formula; system; method; remark; initial-state Ga 1s core-level binding energy shift relative to the Ga average in the defect-free film [eV]; Ga 1s BE shift (initial state only, same atom, defective minus pristine) [eV]
low-density a-InGaZnO₄ (ρ = 5.53 g/cm³); "Ga atom (bonded to 4 O; 3.88 Å from the defect) at an O vacancy (charge +2; the missing O was bonded to 1 In and 2 Ga; nearest metals In at 2.1 Å, Ga at 2.6 Å, Ga at 2.6 Å, In at 3.3 Å and Zn at 3.4 Å)"; r2SCAN; "not checked against measurements; a learned potential made the glass; without the cell's charged background, about 0.2 eV higher per unit of positive charge; with the core hole its sign may differ"; -0.32; -0.07